At the hybrid DFT (HSE06) level, C on O's site next to La on Zr's site in monoclinic ZrO2 (space group P21/c) (charge 0, spin 1/2, on the O site with 4 Zr at a mean 2.21 Å, about C1 symmetry, nucleus: Zr with 6 O at 2.02 to 2.39 Å and 1 C at 2.15 Å, 2.15 Å from the atom with the most spin) (remark: the isotropic part is numerically unsure by about 3 MHz; the isotropic part lacks core polarization) shows an isotropic component of the ⁹¹Zr hyperfine tensor of 9.93 MHz.

At the DD-PBE0 on HSE06 geometries level, a scandium dopant on a hafnium site complexed with an interstitial hydrogen atom in ordered Hf0.5Zr0.5O2 (space group Pc) (polar orthorhombic phase, Hf and Zr in alternate (001) planes, charge +1, spin 1/2, about C1 symmetry, nucleus: Zr with 7 O at 2.02 to 2.28 Å, 2.28 Å from the atom with the most spin) (remark: the isotropic part is numerically unsure by about 3 MHz; the isotropic part lacks core polarization) shows an isotropic component of the ⁹¹Zr hyperfine tensor of 7.38 MHz.